Within r²SCAN+rVV10, a neutral As atom on C's site in H-covered diamond(111) (0.88 nm² cell) (remark: a carrier lies partly on the slab's underside; includes a rearrangement of the surface) is found to have a mean length of the As atom's bonds to the host (in the top atomic layer) of 1.89 Å.